First-principles data

[r2SCAN + SOC] Sc2Ti3Co2 (No. 12): MAE density = 0.056 MJ/m³, E_MAE = 0.021 meV per magnetic atom
[r2SCAN+rVV10] monolayer ZrS2 on AuAl2(111): vacuum level change (sheet-covered minus bare surface) = 0.881 eV
[r2SCAN with HSE06 band edges] HfW2O8 (P213), V on Hf's site: transition level ε(+/0) measured from the VBM = 2.38 eV, donor ionization energy (+/0) = 3.06 eV, transition level ε(−/2−) measured down from the CBM = 0.78 eV
[r2SCAN+rVV10] NaYHgCl6 (No. 163): Hg-site V_zz = 1.52 ×10²¹ V/m², asymmetry parameter of the electric field gradient at Hg = 0.00, magnitude of the Hg quadrupole coupling constant = 14.2 MHz, highest-frequency Hg NQR line = 7.09 MHz
[HSE06 + SOC] marcasite iron ditelluride (No. 58), electron transport: thermoelectric power at 900 K and a carrier density of 1e+18 cm⁻³ = -556 μV K⁻¹, thermoelectric power at 900 K and a carrier density of 1e+19 cm⁻³ = -631 μV K⁻¹, thermoelectric power at 900 K and a carrier density of 1e+20 cm⁻³ = -437 μV K⁻¹, thermoelectric power at 900 K and a carrier density of 1e+21 cm⁻³ = -248 μV K⁻¹
[r2SCAN+rVV10] FrHgI3 (No. 12): Hg-site V_zz = -15.2 ×10²¹ V/m², asymmetry parameter of the electric field gradient at Hg = 0.91, magnitude of the Hg quadrupole coupling constant = 143 MHz, highest-frequency Hg NQR line = 80.5 MHz
[r2SCAN+rVV10] AuSiTe (No. 12), Au-197 Moessbauer spectrometry: QS(Au) = -3.53 mm/s, Au-site V_zz = -29.2 ×10²¹ V/m², asymmetry parameter of the electric field gradient at Au = 0.95
[r2SCAN meta-GGA] Mg4RhPt (No. 12): Rh-site V_zz = 0.40 ×10²¹ V/m², asymmetry parameter of the electric field gradient at Rh = 0.74, Pt-site V_zz = -10.2 ×10²¹ V/m², asymmetry parameter of the electric field gradient at Pt = 0.33
[r2SCAN + SOC] Ba2Mg2Sb3 (C2/m) (remark: The undoped crystal's own electrons and holes change the coefficient by 10 μV/K or more up to 10¹⁸ per cm³ at 600 K and up to 10¹⁹ at 900 K, and the second set's often at heavier doping and lower temperature too. Those values hang on the gap, and on giving electrons and holes the same relaxation time. r2SCAN usually makes a gap too narrow. HSE06 gives these bands a gap of 0.68 eV): thermoelectric power of the undoped crystal at room temperature = -11 μV K⁻¹
[r2SCAN meta-GGA] SrNi2Ir3 (No. 191): Ir-site V_zz = -18.4 ×10²¹ V/m², asymmetry parameter of the electric field gradient at Ir = 0.13, magnitude of the Ir quadrupole coupling constant = 362 MHz, highest-frequency Ir NQR line = 182 MHz
[r2SCAN+rVV10] SnS2(0001) [P-3m1] on a Si(111) [Fd-3m] substrate: ideal work of separation = 1.56 J m⁻², potential step due to the interface dipole = 1.15 eV
[r2SCAN+U shifted to the HSE06 gap] Li5Ni3Sn2O10 (P-1): n(589 nm) = 1.66
[HSE06 + SOC] ZnS (P3m1), electrons: thermoelectric power at 900 K and a carrier density of 1e+18 cm⁻³ = -434 μV K⁻¹, thermoelectric power at 900 K and a carrier density of 1e+19 cm⁻³ = -242 μV K⁻¹, thermoelectric power at 900 K and a carrier density of 1e+20 cm⁻³ = -87 μV K⁻¹
[r2SCAN+rVV10] Ho6CoBi2 (No. 189): formation energy relative to the convex hull = 18 meV/atom
[r2SCAN + SOC] Ba2PbUO6 (No. 225) (remark: The undoped crystal's own electrons and holes change the coefficient by 10 μV/K or more up to 10¹⁹ per cm³ at 600 K and up to 10²⁰ at 900 K, and the second set's often at heavier doping and lower temperature too. Those values, of which some even have their sign reversed, hang on the gap, and on giving electrons and holes the same relaxation time. r2SCAN usually makes a gap too narrow. HSE06 gives these bands a gap of 2.46 eV; The electrons are so heavy that they may hop rather than move in bands, which the calculation assumes): intrinsic thermopower at 600 K with a scattering rate proportional to the density of states = 1004 μV K⁻¹, intrinsic thermopower at 900 K with a scattering rate proportional to the density of states = 736 μV K⁻¹
[DD-RSH-CAM] scheelite-type scandium orthovanadate (No. 88), vanadium self-interstitial (remark: further charges may be stable): transition level ε(3+/+) measured from the VBM = 2.32 eV, transition level ε(3+/+) measured down from the CBM = 2.59 eV
[r2SCAN meta-GGA] SrLa2Ru (No. 160): average QTAIM atomic volume of La = 34.9 Å³, average QTAIM atomic volume of Ru = 33.4 Å³
[r2SCAN meta-GGA] CuMg2InS4 (No. 121), neutral In monovacancy (V_In), In-rich (remark: ends as Cu on In's site beside a vacancy of Cu): ΔE_f = 3.4 eV
[r2SCAN+rVV10] RbGeI3(100) [Pm-3m] on a BaZnO2(01-12) [P3_121] substrate: ideal work of separation = 1.26 J m⁻², potential step due to the interface dipole = 2.89 eV
[r2SCAN meta-GGA] Sr4IrZn (C2/c): Ir-site V_zz = -17.9 ×10²¹ V/m², asymmetry parameter of the electric field gradient at Ir = 0.02, magnitude of the Ir quadrupole coupling constant = 354 MHz, highest-frequency Ir NQR line = 177 MHz
[r2SCAN + SOC] CoRh2Pt (No. 119): MAE density = 1.79 MJ/m³, E_MAE = 0.61 meV per magnetic atom, μ₀H_a = 7.3 T, dimensionless magnetic hardness (κ) = 2.43, upper bound on (BH)_max = 76 kJ/m³
[r2SCAN with HSE06 band edges] V2WO8 (Cm), V on W's site, in the growth that favours it most: energy of defect formation with the Fermi level at the gap centre = 1.31 eV
[r2SCAN + SOC] Ca2Bi2O5 (No. 2), electron transport: maximum power factor divided by relaxation time at 900 K = 3.4 ×10¹⁰ W/(m K² s)
[r2SCAN meta-GGA] MgAuZn4 (No. 63): magnitude of the Au quadrupole coupling constant = 194 MHz, highest-frequency Au NQR line = 97.6 MHz